PBEsol on rescaled r2SCAN geometries (VASP) predicts that substitutional Pt solute on the Ag site at a coherent (111) twin boundary in cubic Ag in Fm-3m, #225 (remark: not checked against measurements) has a segregation energy at the site closest to the fault plane (negative = bound) of 0.024 eV and an E_seg at the most stable site near the fault, negative for binding of 0.012 eV.
r²SCAN predicts that a Si dangling bond (backed by three O) with B in place of the Si near the interface of nitrided SiO2 on Si(001) (5.9 Å into the amorphous SiO2 from interface 1) (remark: one site in one model; not checked against measurements) has a passivation reaction energy (negative if exothermic) exchanging atoms with α-rhombohedral B and Si (Fermi level at mid-gap of Si) of -1.06 eV.
r2SCAN+rVV10 predicts that Sc-doped polar orthorhombic HfO2 (Pca2₁) with Sc on 6.25% of cation sites and charge-compensating vacancies on 1.56% of O sites ((001) film with ε_xx = ε_yy = 0% in the film plane, one Hf30Sc2O63 SQS supercell, all polar units switched together via the tetragonal phase) has a mean anion travel with respect to the cation sublattice of 0.543 Å and an average dynamical charge per anion along the switching path of -1.95 e.
HSE predicts that a Ga vacancy near the interface of SiO2 on GaN(1-100) (1.5 Å into the GaN from interface 2, at a site bonded to 4 N, Fermi level at the VBM of GaN, against α-Ga) (remark: one site in one model; the defect moves or rebonds away from this site; a hybrid's energy for a metal is a doubtful reference; not checked against measurements) has a defect formation energy in charge state +4 of 5.65 eV, a defect formation energy in charge state +3 of 5.22 eV, a defect formation energy in charge state +2 of 6.03 eV and a defect formation energy in charge state +1 of 6.69 eV.
HSE gives Si on Ga's site next to a vacancy of Ga in zinc-blende GaP in F-43m (charge +1, spin 3/2, about Cs symmetry, nucleus: P with 3 Ga at 2.35 to 2.36 Å, with the most spin) (remark: the ground state is unsure; the isotropic part lacks core polarization) a ³¹P principal hyperfine coupling constant (smallest in magnitude) of 33.3 MHz, a median-magnitude eigenvalue of A(³¹P) of 33.6 MHz and a ³¹P HFC A_zz (principal value of largest magnitude) of 255 MHz.
HSE predicts that substitutional Hg in diamond-cubic Ge (most stable geometry for each charge state) has an ε(-1/-2) − E_VBM at ΔV/V = -1.5% (hydrostatic) of 0.324 eV, an ε(-1/-2) − E_VBM at ΔV/V = +1.5% (hydrostatic) of 0.302 eV, a charge transition level ε(-1/-2) relative to the VBM at -2% biaxial strain in the (001) plane, most favorable defect orientation of 0.300 eV, a charge transition level ε(-1/-2) relative to the VBM at +2% biaxial strain in the (001) plane, most favorable defect orientation of 0.202 eV, a (-1/-2) charge transition level above the VBM at -1% strain under uniaxial stress along [110], most favorable defect orientation of 0.300 eV and a (-1/-2) charge transition level above the VBM at +1% strain under uniaxial stress along [110], most favorable defect orientation of 0.289 eV.
LAK on r2SCAN geometries gives a Zn atom (bonded to 4 O; to 5 O without the defect; 3.49 Å from the defect) at interstitial H (charge -1; as a hydroxyl; nearest metals In at 2.6 Å, In at 2.6 Å, In at 2.7 Å, In at 2.8 Å and In at 3.1 Å) in amorphous In-Ga-Zn oxide (In:Ga:Zn = 10:1:1) (remark: such values missed their lab check; a learned potential made the glass; it may ionize in a larger cell; metals trap two of the electrons, and in HSE06 such forms are almost never as stable as charge +1) a ⁶⁷Zn quadrupole coupling C_Q (eQV_zz/h) of -24.0 MHz.
r2SCAN+rVV10 gives the reaction OH* + EtOH → OEt* + H2O (surface group's replacement) on hydroxylated rutile-phase SnO2(110) bearing 4.7 terminal and 4.7 bridging OH groups per nm² (lateral cell area of 1.29 nm²) (remark: not checked against measurements; sensitive to the slab's thickness) a precursor-state adsorption energy before reaction (negative = bound) of -0.73 eV, an energy of the separated products relative to the separated reactants of 0.06 eV, a ΔE_rxn from the separated reactants to the separated products, at the most favourable site found of -0.05 eV, an energy of the adsorbed products relative to the separated reactants, before desorption of -0.57 eV and a desorption energy of the gas-phase product of 0.63 eV.
GGA-PBEsol gives randomly distributed Ti_Mo substitutional defects in cubic Mo in Im-3m, #229 (6.0 for every 100 atomic sites of the perfect crystal) a g(E_F), electronic density of states per atom at the Fermi level of 0.53 states/(eV atom).
a mean-field microkinetic model on r2SCAN+rVV10//rev-vdW-DF2 (worse than guessing on published processes) gives thermal atomic layer deposition of Mo2N from MoI4 followed by NH3 on the Mo/N-terminated (001) surface of β-Mo2N (doses: 10 Pa for 2 s then 100 Pa for 10 s, with 5 s purges) (remark: this model missed its lab check; the model lacks some of a nitride's states, so a lack of growth may be false; growth from the precursor alone may be false; saturation is unsure, as dense layers rebuild the surface; self-limited growth, off the film's composition) a net growth per cycle (GPC) of Mo at 300 °C of 0.22 atoms/nm², a net growth per cycle (GPC) of N at 300 °C of 0.22 atoms/nm², a net growth per cycle (GPC) of Mo at 400 °C of 5.8 atoms/nm² and a net growth per cycle (GPC) of N at 400 °C of 5.8 atoms/nm².
r2SCAN-D4/SMD//B3LYP-D4 predicts that the cleavage of the Ti–O bond by HF in water for the Ti(OH)3-OTi(OH)3 cluster model of TiO2 (1 additional explicit water molecule(s), 1 M etchant, pathway starting with coordination of the new group to the metal) (remark: this method missed its lab check; the change with temperature is unreliable; the metal has fewer neighbors than in many solids, so may react far more easily than its film; the metal may hold too few waters; ωB97M-V's barriers on metals are below measured ones; forms with a further bridge, which can be much lower, were left out) has a log₁₀(k_TST/s⁻¹) per bond (80 °C, [etchant] = 1 M) of 3.2.
harmonic transition-state theory on RPBE//rev-vdW-DF2 gives dissociation of adsorbed cyclo[CH2CH2CH2CH2CH2CH] into cyclo[CH2CH2CH2CH2CHCH]* and H* on Al/Ru-terminated RuAl(110) a log10 of the forward rate coefficient in s⁻¹ at 200 °C of 12.9, a log10 of the forward rate coefficient in s⁻¹ at 300 °C of 12.9, a log10 of the forward rate coefficient in s⁻¹ at 400 °C of 13.0 and a log10 k_b (s⁻¹ per site, unit coverages) at 300 °C of 7.0.